Simulation summary

- Si(110) surface with all other sites capped by H, band of the antisymmetric C-H stretch of CH3 bonded to Si (2 modes per cell) at the reacting site after the step SiH3CH3(g) → SiH2CH3* + H* (at two bonded surface atoms (bare Si and bare Si)), in-plane cell area of 1.3 nm²: PBEsol (remark: the product may have lower forms) intensity-weighted band centre (harmonic) 3044 1/cm
- amorphous SiO2 slab bearing 4.1 OH per square nanometer of surface, band of the O-H stretch of hydrogen-bonded OH bonded to Si (one mode per cell) at the reacting site after the step O-H* + O-SiCl3* → (O)2SiCl2* + HCl (earlier: SiCl4 binds at O-H and loses Cl as HCl), in-plane cell area of 1.5 nm²: rev-vdW-DF2 (remark: such values missed their lab check in r2SCAN+rVV10; one small patch, and a learned potential made the glass; the product may have lower forms) harmonic wavenumber 3540 1/cm